First-principles data

With DFT (r2SCAN), we obtain for BaSr3Se3Te (No. 71) a mean atomic volume of 34 A^3/atom.
With DFT-PBEsol, we obtain for Al4NPAs2 (I-42m) a mean atomic volume of 18 A^3/atom.
With DFT (r2SCAN), we obtain for In2SbTe (No. 123) a mean atomic volume of 29 A^3/atom.
With DFT-PBEsol, we obtain for Au6GeBi2 (No. 164) a mean atomic volume of 20 A^3/atom.
Calculations on HfPtS4 (No. 12) with PET-MAD-S 1.6+D3(BJ) (machine-learned potential) yield a mean atomic volume of 21 A^3/atom.
Calculations on Nb4C2SiGe (No. 187) with DFT (r2SCAN) yield a mean atomic volume of 14 A^3/atom.
With DFT-PBEsol, we obtain for Ti4MnRh3 (No. 123) a mean atomic volume of 14 A^3/atom.
Calculations on TaRhCu3Ni (No. 160) with r²SCAN+rVV10 yield a mean atomic volume of 12 A^3/atom.
With DFT-PBEsol, we obtain for LaPd4Sn2 (No. 140) a mean atomic volume of 20 A^3/atom.
Calculations on FeMn2Co3Pt4 (No. 38) with DFT-PBEsol yield a mean atomic volume of 13 A^3/atom.
With DFT (r2SCAN), we obtain for MoRh2Cu (No. 139) a mean atomic volume of 14 A^3/atom.
Calculations on Ga4AsP2Bi (P-42m) with DFT (LDA) yield a mean atomic volume of 23 A^3/atom.